crystal  system  method  remark  result
(132) twin interface in TiSi₂ (C54 structure)  a, b, c in order of increasing length  r2SCAN  not checked against measurements  interfacial work of separation 2.93 J/m^2
fcc Cu(111)/Cu(111) interface with 7.5 × 10¹⁴ S atoms/cm² between the two sides  layers listed bottom-up, with close-packed rows aligned and the two leads in twin orientation  PBEsol  the same calculation in r2SCAN missed its lab check; an idealized interface; the parted faces rebuild; a lower structure may exist  work of separation for the easiest cleavage plane 1.36 J/m^2
Σ41 (910)[001] symmetric tilt grain boundary in bcc Ta  -  r2SCAN  not checked against measurements; a lower structure may exist  interfacial work of separation 4.49 J/m^2
the (31-42) twin boundary in hcp Ti  -  r2SCAN  not checked against measurements; r2SCAN puts another bulk phase lower; may depend on the cell's size; the boundary is a wide layer  interfacial work of separation 3.44 J/m^2
Σ67 (972) symmetric tilt grain boundary with a [1̄11] tilt axis in fcc iridium  -  PBEsol  not checked against measurements  interfacial work of separation 4.66 J/m^2
Σ13 (320)[001] symmetric tilt grain boundary in rock-salt MgO  -  PBEsol  not checked against measurements  interfacial work of separation 1.49 J/m^2
bcc W(110)/W(110) interface with 7 × 10¹⁴ H atoms/cm² between the two sides  written bottom/top, parallel close-packed rows  PBEsol  the same calculation in r2SCAN missed its lab check; an idealized interface  work of separation for the easiest cleavage plane 6.00 J/m^2
3.4 Cl atoms/nm² at the interface between CsCl-type NiAl(110) and CsCl-type NiAl(110)  written bottom/top, parallel close-packed rows  r2SCAN  this method missed its lab check; an idealized interface; a lower structure may exist  work of separation for the easiest cleavage plane 1.90 J/m^2